DFT results

BaP3 (C2/m), +3% biaxial strain in the (100) plane, other dimensions held; DFT (PBEsol); E(ε) − E(0): 14.39 meV atom⁻¹; mean biaxial stress (tension positive): 3.054 GPa
chalcopyrite AgGaSe2 (I-42d), +2.4% uniaxial strain along [110], other dimensions held; PET-OMAD-S+D3(BJ) (machine-learned potential); E(ε) − E(0): 4.115 meV atom⁻¹; uniaxial normal stress (compression negative): 2.234 GPa
cadmium zinc selenide (Cd3Zn4Se7) (R3m), -2% biaxial strain in the (0001) plane; DFT (PBEsol); E(ε) − E(0): 6.457 meV atom⁻¹; mean biaxial stress (tension positive): -2.129 GPa
Sr2GeSe4 (Ama2), -1.5% biaxial strain in the (001) plane; DFT (PBEsol); E(ε) − E(0): 1.955 meV atom⁻¹; mean biaxial stress (tension positive): -0.754 GPa
ordered Sr0.2Ca0.8O (C2/m), +1.6% biaxial strain in the (001) plane, other dimensions held; rigid-ion Morse (force field); E(ε) − E(0): 5.711 meV atom⁻¹; mean biaxial stress (tension positive): 3.818 GPa
ordered Hg0.25Cd0.75O (Pmmm), +3% uniaxial strain along [010]; DFT (r2SCAN); E(ε) − E(0): 3.517 meV atom⁻¹; uniaxial normal stress (compression negative): 2.852 GPa
Sc2YAl2N5 (R3m), +3% biaxial strain in the (0001) plane; DFT-LDA; E(ε) − E(0): 27.49 meV atom⁻¹; mean biaxial stress (tension positive): 13.80 GPa
cinnabar-phase cadmium telluride, +0.5% uniaxial strain along [1-100]; DFT-LDA; E(ε) − E(0): -4.950 meV atom⁻¹; uniaxial normal stress (compression negative): 0.199 GPa
Rb2ZrCl2I4 (C2/m), +1.5% biaxial strain in the (001) plane, other dimensions held; PET-OMAD-S (machine-learned potential); E(ε) − E(0): 1.425 meV atom⁻¹; mean biaxial stress (tension positive): 0.384 GPa
GaAlP2 (P-4m2), +6.75% shear strain between [100] and [001]; DFT (r2SCAN); E(ε) − E(0): 20.24 meV atom⁻¹; shear stress τ: 4.705 GPa
wurtzite cadmium selenide, +2% biaxial strain in the (10-10) plane; DFT-LDA; E(ε) − E(0): 5.175 meV atom⁻¹; mean biaxial stress (tension positive): 1.508 GPa
La2NbAsO8 (I-4m2), -1% biaxial strain in the (100) plane; DFT (PBEsol); E(ε) − E(0): 2.727 meV atom⁻¹; mean biaxial stress (tension positive): -2.869 GPa
ordered In0.25Ga0.75P0.25Sb0.75 (P3m1), +2% uniaxial strain along [0001], other dimensions held; r2SCAN+rVV10; E(ε) − E(0): 4.366 meV atom⁻¹; uniaxial normal stress (compression negative): 2.471 GPa
scheelite-type lutetium orthovanadate (I4_1/a), -1.2% biaxial strain in the (110) plane; DFT (PBEsol); E(ε) − E(0): 2.228 meV atom⁻¹; mean biaxial stress (tension positive): -2.606 GPa
Ti3Mo2Si2C7 (R3m), -2.25% biaxial strain in the (0001) plane, other dimensions held; HSE12; E(ε) − E(0): 19.69 meV atom⁻¹; mean biaxial stress (tension positive): -12.34 GPa
wurtzite magnesium selenide (P6_3mc), +2% biaxial strain in the (0001) plane, other dimensions held; r2SCAN+D3(BJ)-ATM; E(ε) − E(0): 7.402 meV atom⁻¹; mean biaxial stress (tension positive): 2.196 GPa